Calculated properties

[r2SCAN meta-GGA] In3Li2 (P4/m): integrated solar absorptance A_sol of an optically flat surface = 19 %, −ε′/ε″ (532 nm) = 1.45, spectral reflectance at 532 nm = 78 %, light transmittance τ_v of a layer of thickness 10 nm under daylight illumination = 21 %, polarization-dependent reflectance difference (532 nm) = 14 points, ratio of the second-largest to the largest principal plasma energy = 1
[a calculation of effective masses (r2SCAN on HSE06's structure, without spin-orbit coupling)] α-lithium boronitride: mean hole effective mass m_h* = 1.47 m_e, electron DOS mass = 1.74 m_e, minimum directional electron effective mass = 0.60 m_e, maximum directional electron effective mass = 0.86 m_e, splitting between the lowest and next conduction bands at the conduction band minimum = 0.34 eV, valence-band DOS effective mass = 5.34 m_e
[r2SCAN+rVV10] CuHfTaS5 (Cmc21): hole effective mass in the heaviest direction = 4.74 m_e, vertical energy spacing from the valence band edge to the next band below = 0.30 eV, smallest vertical gap to the next band up among states near the conduction band edge = 0.00 eV, minimum splitting between the top two valence bands near the VBM = 0.20 eV, in-plane m*_h,min = 0.19 m_e, hole mass anisotropy ratio m*_max/m*_min in the layer plane = 4.1
[HSE06 hybrid DFT] osmium diselenide (Pnnm): calculated smallest valence-to-conduction band separation at the same k-point = 1.15 eV